DFT results

formula; system; method; remark; (+2/+1) charge transition level above the VBM of amorphous Y₂O₃ [eV]
vacant O site near the boundary between non-crystalline Y₂O₃ and non-crystalline SiO₂; at a depth of 0.7 Å in amorphous Y₂O₃ from interface 1, with 1 Si and 3 Y nearest neighbors; r2SCAN; "one site in one model; a nearby site is lower; a lower state of another sort isn't counted; a lower structure may be missing; the same calculation in HSE06 missed its lab check"; 1.26